First-principles data

We ran LDA on AuInSn (F-43m) and found that its formation energy is -0.24 eV per atom.

When SrCuGe<sub>3</sub> (I4mm) is calculated with GGA-PBEsol, the formation energy is -0.39 eV per atom.

When Ti<sub>3</sub>ReCo<sub>2</sub> (P4/mmm) is calculated with r²SCAN, the formation energy is -0.37 eV per atom.

When AlGa<sub>2</sub>PAs<sub>2</sub> (I-4m2) is calculated with LDA, the formation energy is -0.41 eV per atom.